Computed values

CH3C(CH3)O adsorbed on the Mo(110) surface by rev-vdW-DF2 (remark: this method missed its lab check on binding energies) → adsorption free energy in the harmonic approximation at 200 °C and 10 Pa -0.54 eV, adsorption free energy in the harmonic approximation at 300 °C and 10 Pa -0.26 eV, adsorption free energy in the harmonic approximation at 400 °C and 10 Pa 0.02 eV
CH3CH2CH2CH3/MoSi2(110) (tetragonal phase, Mo/Si-terminated) by r2SCAN+rVV10//rev-vdW-DF2 (remark: the same calculation in rev-vdW-DF2 missed its lab check on binding energies) → adsorption free energy in the harmonic approximation at 200 °C and 10 Pa 0.55 eV, adsorption free energy in the harmonic approximation at 300 °C and 10 Pa 0.79 eV, adsorption free energy in the harmonic approximation at 400 °C and 10 Pa 1.03 eV